GGA-PBEsol run on CdHgSe2 (space group I-42d) finished: shear modulus (VRH average) = 14.69 GPa, VRH Young's modulus = 40.26 GPa, elastic stiffness constant C11 = 62.37 GPa, elastic stiffness constant C12 = 46.31 GPa, elastic stiffness constant C13 = 46.56 GPa, elastic stiffness constant C33 = 62.79 GPa
PET-MAD-S 1.6 (machine-learned potential) run on ScIrAg6 (space group Fm-3m, No. 225) finished: shear modulus (VRH average) = 37.37 GPa, VRH Young's modulus = 101.8 GPa, elastic stiffness constant C11 = 143.6 GPa, elastic stiffness constant C12 = 111.5 GPa, elastic stiffness constant C44 = 65.10 GPa, Voigt-Reuss-Hill Poisson ratio ν_VRH = 0.361